First-principles data

[r2SCAN+D3(BJ)] C11H7N (P21), +2.25% biaxial strain in the (001) plane, other dimensions held: mean distance to the nearest neighbour = 1.141 Å, shortest distance from H to its first shell of neighbours = 1.082 Å, longest distance from H to its first shell of neighbours = 1.085 Å
[r²SCAN] Ti₄CoNiAl₅ (#6), (010) in-plane biaxial strain of -3%, no out-of-plane cell relaxation: mean distance to the nearest neighbour = 2.449 Å, shortest distance from Ni to its first shell of neighbours = 2.392 Å, longest distance from Ni to its first shell of neighbours = 2.528 Å
[r²SCAN] Pb₂CdSnSe₂S₂ (#6), (100) in-plane biaxial strain of +1.6%, no out-of-plane cell relaxation: mean distance to the nearest neighbour = 2.827 Å, shortest distance from Pb to its first shell of neighbours = 2.823 Å, longest distance from Pb to its first shell of neighbours = 3.449 Å
[r2SCAN+rVV10] TiSnS₂Se₂ (#12), (100) in-plane biaxial strain of +1.6%, no out-of-plane cell relaxation: mean distance to the nearest neighbour = 2.528 Å, shortest distance from Ti to its first shell of neighbours = 2.476 Å, longest distance from Ti to its first shell of neighbours = 2.583 Å
[r²SCAN] K₂CdTiO₄ (#82), [001]–[110] shear strain: +1.12%: mean distance to the nearest neighbour = 2.091 Å, shortest distance from O to its first shell of neighbours = 1.824 Å, longest distance from O to its first shell of neighbours = 1.826 Å
[HSE06] K₂CuAuCl₆ (#139), (001) in-plane biaxial strain of +1.5%, no out-of-plane cell relaxation: mean distance to the nearest neighbour = 2.536 Å, shortest distance from K to its first shell of neighbours = 3.675 Å, longest distance from K to its first shell of neighbours = 3.717 Å
[PBEsol] PtSi (#62), with the lattice vectors of PuSi: mean distance to the nearest neighbour = 2.386 Å, mean distance from the Pt site to its 7 nearest neighbours = 2.934 Å
[r²SCAN] TiIr (P4/mmm), +3.6% shear strain between [001] and [100]: mean distance to the nearest neighbour = 2.669 Å, shortest distance from Ir to its first shell of neighbours = 2.669 Å, longest distance from Ir to its first shell of neighbours = 2.920 Å
[r²SCAN] BaSrAgCuO₄ (#47), [100]–[001] shear strain: +1.2%: mean distance to the nearest neighbour = 2.150 Å, shortest distance from Ag to its first shell of neighbours = 2.194 Å, longest distance from Ag to its first shell of neighbours = 2.194 Å
[r²SCAN] cubic double perovskite Ba₂UZnO₆, (001) in-plane biaxial strain of +4.5%, no out-of-plane cell relaxation: mean distance to the nearest neighbour = 2.269 Å, shortest distance from Zn to its first shell of neighbours = 2.060 Å, longest distance from Zn to its first shell of neighbours = 2.301 Å
[PBEsol] Cu₄Al (#166), [0001]–[112̄0] shear strain: +3.6%: mean distance to the nearest neighbour = 2.493 Å, shortest distance from Cu to its first shell of neighbours = 2.477 Å, longest distance from Cu to its first shell of neighbours = 2.613 Å
[r²SCAN] Cd₂GeSiAs₄ (#121), with the lattice vectors of Cd₂SnSiAs₄: mean distance to the nearest neighbour = 2.506 Å, mean distance from the Ge site to its 4 nearest neighbours = 2.551 Å
[PBEsol] Ni₃Cd (#25), with the lattice vectors of Ni₃Ag: mean distance to the nearest neighbour = 2.468 Å, mean distance from the Cd site to its 12 nearest neighbours = 2.595 Å
[r²SCAN] Ti₅NbIr₆ (#71), with the lattice vectors of Ti₅NbCo₆: mean distance to the nearest neighbour = 2.493 Å, mean distance from the Ir site to its 13 nearest neighbours = 2.683 Å
[PBEsol] LaTlS₂ (#166), with the lattice vectors of ErTlS₂: mean distance to the nearest neighbour = 2.854 Å, mean distance from the La site to its 6 nearest neighbours = 2.790 Å
[r²SCAN] MoCu₅ (#189), with the lattice vectors of MoPd₅: mean distance to the nearest neighbour = 2.728 Å, mean distance from the Cu site to its 12 nearest neighbours = 2.761 Å
[HSE06] InGaAl4Sb4P2 (Cm), on the lattice of InGaAl4Sb4As2: mean distance to the nearest neighbour = 2.550 Å, mean distance from the P site to its 4 nearest neighbours = 2.510 Å
[PBEsol] MnFeCoPt (#119), with the lattice vectors of MnFeCoNi: mean distance to the nearest neighbour = 2.447 Å, mean distance from the Pt site to its 12 nearest neighbours = 2.447 Å
[HSE06] AgAu₃Hg₄S₄ (#2), (100) in-plane biaxial strain of +3%, no out-of-plane cell relaxation: mean distance to the nearest neighbour = 2.367 Å, shortest distance from Hg to its first shell of neighbours = 2.432 Å, longest distance from Hg to its first shell of neighbours = 2.639 Å
[r2SCAN+D3(BJ)] SbS₂ (#12), (001) in-plane biaxial strain of +3%, no out-of-plane cell relaxation: mean distance to the nearest neighbour = 2.330 Å, shortest distance from S to its first shell of neighbours = 2.066 Å, longest distance from S to its first shell of neighbours = 2.782 Å
[HSE06] BaBF5 (Pmn21), +1.5% biaxial strain in the (001) plane, other dimensions held: mean distance to the nearest neighbour = 1.770 Å, shortest distance from B to its first shell of neighbours = 1.376 Å, longest distance from B to its first shell of neighbours = 1.417 Å
[HSE06] ZnN6 (C2), +2.4% biaxial strain in the (010) plane, other dimensions held: mean distance to the nearest neighbour = 1.282 Å, shortest distance from N to its first shell of neighbours = 1.133 Å, longest distance from N to its first shell of neighbours = 1.223 Å
[r²SCAN] Mo₂Cu₃Ni₃ (#187), [0001]–[112̄0] shear strain: +3.6%: mean distance to the nearest neighbour = 2.526 Å, shortest distance from Cu to its first shell of neighbours = 2.514 Å, longest distance from Cu to its first shell of neighbours = 2.664 Å
[PBEsol] MnCu₂SeO₆ (#146), with the lattice vectors of MnCu₂TeO₆: mean distance to the nearest neighbour = 1.843 Å, mean distance from the Se site to its 6 nearest neighbours = 2.100 Å